First-principles data

| Compound | Space group | Theory | Result |
|---|---|---|---|
| BeTe | Pnma | HSE06+D3 | volume 21.8 Å^3/atom |
| (10-11)-oriented Sb2TbY surface | P-3m1 | r2SCAN+rVV10 | γ_surf 1.14 J/m^2 |
| rock-salt SrO | Fm-3m | a search for surface states (r2SCAN) | surface band gap (semilocal DFT) 3.00 eV |
| AgCsPo3Th | Cmcm | DFT-HSE06 | computed minimum direct band gap 1.61 eV; computed fundamental gap including spin–orbit effects 0.91 eV |